Computed values

ZrPd14Sn (P4/mmm), neutral Pd vacancy (site 4 of 5), 32-atom cell, from the pure elements
functional: r2SCAN meta-GGA
ΔE$_f$: 1.05 eV

intermetallic Ba$_2$Pb (001) (Pnma, #62), 5.3-Å-thick slab
functional: HSE06 hybrid DFT
work function: 1.78 eV

Zr4NbC5 (I4/mmm)
functional: PBEsol+DMFT
maximum dynamically screened moment of a d shell in the paramagnetic state: 0.000 μ_B
largest instantaneous d-shell moment m$_{inst}$: 1.645 μ_B

Cd$_2$KCsSbAs (P1, #1)
functional: HSE06 hybrid DFT
calculated VBM–CBM gap: 0.61 eV

ordered Hf$_{0.5}$Ti$_{1.5}$Cu (P4mm, #99), neutral vacant Ti site (12-fold site), 24-atom supercell
functional: r2SCAN meta-GGA
average outward relaxation of the first-neighbor shell around the defect: -0.114 Å
maximum host-atom displacement: 0.311 Å

Hf4GeC2Bi (P-6m2), (11-20) surface, 6.7 Å film
functional: AM05
work function: 3.21 eV

CaYSe2F (P4/nmm), (100) surface, 7.9 Å film
functional: r2SCAN+D3(BJ)-ATM
E$_{vac}$ − E$_{CBM}$: 3.77 eV

YScIrZn (F-43m)
functional: PET-OMAD-S (machine-learned potential)
remark: without LO-TO splitting
highest Γ-point phonon frequency: 217 cm-1